Computed values

Q: What does transition-state theory on optB88-vdW//r²SCAN+rVV10 (no better than guessing on published processes) give for the initial uptake of bis(ethylcyclopentadienyl)ruthenium after the inhibitor butanal (100 Pa; a full layer wherever it stays) on adsorbate-free Mo(110) against model SiOCH (methylated a-SiO₂, 2.8 Si-bound CH₃ and 1.4 OH per square nanometre) (precursor at 10 Pa) (remark: r2SCAN+rVV10 missed its lab check on sticking probabilities; first steps on ideal surfaces, not a film's selectivity; one patch of a glass that a learned potential made; the limits are for a further step that takes 1 s or no time; the slab may have a lower form; this approach missed its lab check on selectivity; uptake on Mo(110) may be too high; uptake on SiOCH may be too high)?
A: The lower limit of log10 of the uptake rate on Mo(110) over that on SiOCH (150 °C) is -17.2 and the upper limit of log10 of the uptake rate on Mo(110) over that on SiOCH (150 °C) is -13.5.